Calculated properties

compound; symmetry; case; theory; remark; result
monoclinic Pt5Ni3Ge7Si; Pm, #6; Al substituting for Ge (site 7 of 7), 1/21 substitution; rev-vdW-DF2; -; D(E) averaged from about 0.4 eV below to about 0.4 eV above EF 0.308 states/eV per atom
monoclinic Cu2ZnGa2Se3S2; Cm, #8; -; r²SCAN; -; "E_onset (α = 10 μm⁻¹) 2.219 eV; 589 nm reflectivity 26.59 %; real part of the complex refractive index at 589 nm 3.058; extinction coefficient at 589 nm 0.439; real part of the complex refractive index at 193 nm 2.439; extinction coefficient at 193 nm 2.040"
tetragonal Fe2PtNiN; P4/mmm, #123; Pd substituting for Ni, 1/6 substitution; GGA-PBEsol; -; substitution energy E_sub 0.80 eV
tetragonal Y4ScSb5; I4/m, #87; (100) face, 9.6 Å thick layer; GGA-PBEsol; -; D(E) averaged from about 0.2 eV below to about 0.2 eV above EF 0.119 states/eV per atom
orthorhombic PtZn; Pmmn, #59; -; PET-OMAD-S (machine-learned potential); -; "Voigt–Reuss–Hill shear modulus 44.92 GPa; Young's modulus (Voigt–Reuss–Hill average) 124.2 GPa; ν_VRH 0.382; speed of sound (longitudinal, polycrystalline) 3.944 km/s; transverse acoustic velocity vT in polycrystalline form 1.721 km/s; Debye temperature from elastic constants 238.6 K"
rhombohedral ReAgF6; R-3, #148; Tc substituting for Re, 1/4 substitution; r²SCAN; doubtful: two programs disagree under PBEsol; substitution energy E_sub -0.41 eV
RuCo4Rh4; Cm; -; GGA-PBEsol; -; "ρ 11.39 g/cm^3; ⟨dNN⟩ 2.532 Å; a-axis length 10.98 Å; lattice constant b 3.615 Å; unit-cell parameter c 7.745 Å; β (conventional cell) 134.8 °"
cubic Mn2FeGa; Fm-3m, #225; neutral Mn-site vacancy, 32-atom supercell; GGA-PBEsol; -; "average outward movement of the atoms coordinating the defect site -0.126 Å; max. displacement of host atoms 0.246 Å"